DFT results

DFT-r2SCAN run on cubic Hf3MgN (100) surface [Pm-3m] finished: surface energy γ = 1.74 J/m2
r2SCAN+rVV10 run on Ir(001) on KBr(110) (rock salt structure) (remark: this method failed a lab check: a work of adhesion's change between two substrates) finished: work of interfacial separation per unit area = 0.740 J/m2, W_adh (upper limit 2 × metal surface energy) = 0.739 J/m2, angle of contact = 142 degrees
HSE06 + spin-orbit coupling run on junction between In0.3125Ga0.6875As0.75Sb0.25 and In0.1875Al0.8125As0.6875Sb0.3125, pseudomorphic on InP(001) finished: CBO (second layer relative to the first layer) = 0.798 eV, VBO (first layer relative to the second layer) = 0.330 eV, calculated E_g(first layer) = 0.495 eV, calculated E_g(second layer) = 1.62 eV
r2SCAN+rVV10 with HSE06 band edges run on orthorhombic Ca2SiO4 (100)/rhombohedral TlErS2 (0001) interface (remark: 4f levels left out) finished: VBO (film relative to the substrate) = -2.54 eV, CBO (film relative to the substrate) = 1.58 eV
r2SCAN+rVV10 run on body-centered cubic K (100) on a B1 LiF (100) substrate finished: closest atomic contact across the interface = 3.09 Å, interface dipole Δ = 0.937 eV
r2SCAN+rVV10 with HSE06 band edges run on P6422 TaSi2(10-10) on Fddd InOF(011) (remark: this method failed a lab check: a barrier's change between two metals on one substrate) finished: n-type barrier height = -0.0797 eV, p-type barrier height = 3.22 eV
rev-vdW-DF2 run on rhombohedral Mo3N2 [R-3m] finished: net magnetic moment μ = 0.00 μB per atom
r2SCAN+rVV10 run on Ti (0001) on LaScO3 (100) (orthorhombic perovskite structure) (remark: this method failed a lab check: a work of adhesion's change between two substrates) finished: work of interfacial separation per unit area = 2.28 J/m2, W_adh (upper limit 2 × metal surface energy) = 2.28 J/m2, angle of contact = 93.0 degrees
DFT-r2SCAN run on TiTaV3Al2C3 [R3m] finished: volume per atom = 12.1 Å³ per atom
HSE06 + spin-orbit coupling run on junction between In0.5Ga0.5As0.9375Sb0.0625 and Al0.0625Ga0.9375As0.5625Sb0.4375, pseudomorphic on InP(001) finished: CBO (second layer relative to the first layer) = 0.447 eV, VBO (first layer relative to the second layer) = -0.246 eV, calculated E_g(first layer) = 0.562 eV, calculated E_g(second layer) = 0.764 eV
r2SCAN+rVV10 run on trigonal O3Te [P-31c] finished: net magnetic moment μ = 0.00 μB per atom
r2SCAN with HSE06 band edges run on HfN on a Si (001) substrate (remark: this method failed a lab check: a barrier's change between two nitrides or other such compounds on Si or Ge) finished: n-type barrier height = 0.317 eV, p-type barrier height = 0.802 eV